{"formula": "GaSb", "sg": "F-43m", "case": "substitutional C on the Sb site at the Sb-core 30° Shockley partial, Burgers vector 1/6⟨112⟩, line along ⟨110⟩, glide plane (111), core structure: glide set, with its core atoms paired along the line, one defect per 17.3 Å of line", "xc": "r²SCAN", "distance from C to its nearest atom (in the bulk, charge -1) [Å]": 2.07, "Löwdin charge of C (in the bulk, charge -1) [e]": -0.71}
{"formula": "amorphous SiO2/amorphous InGaZnO4 heterostructure", "case": "O atom (bonded to 1 H at 0.97 Å and 2 In at 2.09 to 2.17 Å; bonded to the added H; 0.9 Å into the amorphous InGaZnO4 from the interface) at a Ga vacancy with added 3 H (charge 0; 3.0 Å into the amorphous InGaZnO4 from the interface) in a stack", "xc": "PBEsol ΔSCF on HSE06 geometries", "remark": "atoms' shifts narrowly missed their lab check; one small model of the interface; includes a wider rearrangement of the stack; an unsure alignment; atoms move off their sites", "core-level O 1s binding-energy shift (relative to the mean line inside the amorphous InGaZnO4 without the defect) [eV]": 0.97, "initial-state part of the O 1s shift (relative to the mean line inside the amorphous InGaZnO4 without the defect) [eV]": 0.11, "final-state (screening) part of the O 1s shift (relative to the mean line inside the amorphous InGaZnO4 without the defect) [eV]": 0.86}
{"formula": "Fe_2 cluster on uncovered β-Si3N4(0001)", "case": "lowest form found, unreacted with the surface", "xc": "rev-vdW-DF2", "remark": "the same calculation in r2SCAN+rVV10 missed its lab check; the surface is metastable, as it has a lower form", "binding energy per atom against isolated adatoms (positive if bound) [eV]": -0.13, "energy to detach one atom as an isolated adatom [eV]": -0.27, "energy per atom relative to the bulk metal [eV]": 0.56, "binding energy per atom against free atoms (positive if bound) [eV]": 4.47}
{"formula": "Zn-doped InSb (F-43m, 4.5×10²⁰ cm⁻³, 3.12% of In sites substituted)", "case": "periodic array of neutral dopants, at the undoped r2SCAN+rVV10 lattice, no spin-orbit coupling", "xc": "r²SCAN", "remark": "the same calculation in HSE06 missed its lab check", "calculated change in the band gap (undoped host with as many holes in jellium) [eV]": 0.004, "rise of the absorption edge (undoped host with as many holes in jellium) [eV]": 0.407, "optical effective mass (undoped host with as many holes in jellium) [m_e]": 0.377, "unscreened plasma energy (undoped host with as many holes in jellium) [eV]": 1.28}
{"formula": "SiH3N(CH3)2(ads) → SiH2N(CH3)2(ads) + H(ads) on Si-terminated CoSi2(111), iPr-amd-precovered at 1.3 nm⁻²", "case": "1.49 nm² cell, iPr-amd: N,N'-diisopropylacetamidinate", "xc": "harmonic transition-state theory on RPBE//rev-vdW-DF2", "remark": "it may split as it lands; may be too fast, as any rise to the separated fragments isn't counted; the reactant is unbound in this method, so this means little", "log10 of the forward rate constant in s⁻¹ (200 °C)": 8.2, "log10 of the forward rate constant in s⁻¹ (300 °C)": 9.0, "log10 of the forward rate constant in s⁻¹ (400 °C)": 9.5}
{"formula": "protolysis of Zr(N(CH3)2)4 by HCOOH in the gas phase, giving Zr(N(CH3)2)3(HCOO) and HN(CH3)2", "xc": "ωB97X-D3(BJ)", "Zr-N distance (reacting bond in the first reactant) [Å]": 2.05, "Zr-N Mayer bond order (reacting bond in the first reactant)": 0.90, "Hirshfeld charge on the Zr in the first reactant [e]": 0.67, "H-O distance (reacting bond in the second reactant) [Å]": 0.97, "H-O Mayer bond order (reacting bond in the second reactant)": 0.95}
{"formula": "amorphous indium gallium oxide with an atomic In:Ga ratio of 2:1", "case": "O atom (neighbours Ga at 1.88 Å (which has 5 O), Ga at 1.98 Å (6 O), In at 2.18 Å (5 O), In at 2.50 Å (4 O); 2.75 Å from the defect) at an O vacancy (charge 0; the missing O was bonded to 4 In; nearest metals In at 1.6 Å, In at 2.2 Å, In at 2.2 Å, In at 2.6 Å and In at 3.6 Å), 1 eV broadening, energy scale calibrated to ZnO's measured peak", "xc": "r2SCAN with a full core hole", "remark": "such values missed their lab check; a learned potential made the glass", "onset of the O K-edge absorption (where the cross-section reaches 0.25 Mb) [eV]": 531.68, "centroid of the O K-edge absorption (over 528 to 548 eV) [eV]": 538.80, "peak energy of the O K-edge absorption (1st of 2 peaks) [eV]": 535.0, "peak energy of the O K-edge absorption (2nd of 2 peaks) [eV]": 541.6}
{"formula": "baddeleyite (ZrO2)", "case": "In substitutional on Zr, charge 0, spin 1/2, about C1 symmetry, nucleus: In with 6 O at 2.10 to 2.36 Å, part of the defect, 2.5 Å from the atom with the most spin", "xc": "DD-PBE0 on HSE06 geometries", "remark": "a lower, rearranged state exists", "quadrupole coupling eQVzz/h of ¹¹⁵In [MHz]": 160, "net spin on the atom (in its Voronoi cell) [electrons]": 0.001}
{"formula": "homogeneous gas reaction in which MoBr4 oxidatively adds CH3CH2I to afford Mo(C2H5)Br4I", "xc": "ωB97X-D3(BJ)", "reaction entropy at 298 K and 1 bar [J/(mol K)]": -194.1, "zero-point contribution to the reaction enthalpy [kJ/mol]": 3.5}
{"formula": "w-AlN", "case": "H in an interstitial position complexed with a B substitutional on Al, net spin 1 μB at charge 0 and 0 μB at charge -1, in a metastable form at charge 0", "xc": "r²SCAN", "remark": "one charge is never the lowest (negative U); such values missed their lab check", "relaxation energy (charge 0, from the geometry of charge -1) [eV]": 0.72, "Huang Rhys factor (charge 0, from the geometry of charge -1)": 11, "effective phonon energy (charge 0, along the 0/-1 configuration coordinate) [meV]": 59, "relaxation energy (charge -1, from the geometry of charge 0) [eV]": 0.81, "Huang Rhys factor (charge -1, from the geometry of charge 0)": 11, "effective phonon energy (charge -1, along the 0/-1 configuration coordinate) [meV]": 63}
{"formula": "the reaction Pt(cyclo[CH2CH2CHCHCH2CHCHCH])(CH3)2* → Pt(CH3)2* + cyclo[CH2CH2CHCHCH2CHCHCH]* on Pt(111)", "xc": "harmonic transition-state theory on RPBE//rev-vdW-DF2", "log10 of the backward rate constant in s⁻¹ (300 °C, per site at unit coverages)": 3.5}
{"formula": "reaction AlH(CH3)2* → Al(CH3)2* + H* on Al-terminated RuAl(100) precovered with 1.9 dmbd per nm²", "case": "1.61 nm² cell, dmbd: 2,3-dimethylbutadiene", "xc": "harmonic transition-state theory on r2SCAN+rVV10//rev-vdW-DF2", "remark": "the same calculation in rev-vdW-DF2 missed its lab check on clean surfaces' barriers; the program warned about an electronic state", "log10 of the backward rate constant in s⁻¹ (300 °C, per site at unit coverages)": 4.1}
{"formula": "product complex (PC) for the ligand exchange AlF3(g) + In(CH3)3(g) → Al(CH3)F2(g) + In(CH3)2F(g)", "case": "singlet", "xc": "ωB97M-V//ωB97X-D3(BJ)", "remark": "not checked against measurements", "enthalpy at 298 K relative to the separated reactants [kJ/mol]": -177.6}
{"formula": "bimolecular surface reaction of Al(CH3)3F and WF5 adsorbates to Al(CH3)2F and W(CH3)F5 adsorbates on the (110) face of tungsten", "xc": "r2SCAN+rVV10//rev-vdW-DF2", "remark": "the same calculation in rev-vdW-DF2 missed its lab check; a pose with a barely broken bond is lower; a lower path, on which other bonds change too, may exist; the path's real top is probably higher; a lower minimum lies just before the saddle; only an estimate, as no saddle converged; further bonds break past the saddle", "activation barrier from the separately adsorbed reactants [eV]": 0.74}
{"formula": "germanium (100)-(2×1) with a single hydrogen on each dimer atom, after 3.1 H per nm² are replaced by fluorine", "case": "1.28 nm² cell", "xc": "RPBE//r2SCAN+rVV10", "remark": "r2SCAN+rVV10 missed its lab check on level shifts", "shift of the vacuum level from the unmodified surface (against the potential deep in the slab) [eV]": 1.11}
{"formula": "4H-SiC", "case": "Mg substitutional on Si complexed with a Mg substitutional on Si, 4H polytype, charge -1, spin 3/2, on the hexagonal site of Si and the quasi-cubic site of Si, about C1 symmetry, nucleus: Si with 4 C at 1.81 to 1.89 Å, 3.89 Å from the atom with the most spin", "xc": "HSE", "net spin on the atom (in its Voronoi cell) [electrons]": 0.003, "net s spin on the atom (in its PAW sphere) [electrons]": -0.004, "net p spin on the atom (in its PAW sphere) [electrons]": -0.005, "net d spin on the atom (in its PAW sphere) [electrons]": 0.011}